DFT results

| crystal | symmetry | system | theory | remark | result |
|---|---|---|---|---|---|
| aluminum nitride | - | missing N atom, charge -2, spin 1/2, about Cs symmetry, nucleus: Al with 3 N at 1.95 to 1.96 Å, 2.69 Å from the atom with the most spin, mean of 2 alike | PBEsol on HSE06 geometries | the sign means little, as η is near 1 | quadrupole coupling eQVzz/h of ²⁷Al -5.84 MHz |
| α-Al2O3 | R-3c | interstitial Al, charge -2, spin 1/2, about C3 symmetry, nucleus: Al with 6 O at 2.00 to 2.14 Å, 2.41 Å from the atom with the most spin | PBEsol on HSE06 geometries | the state is in doubt | quadrupole coupling eQVzz/h of ²⁷Al -11.1 MHz; net spin on the atom (in its Voronoi cell) 0.022 electrons |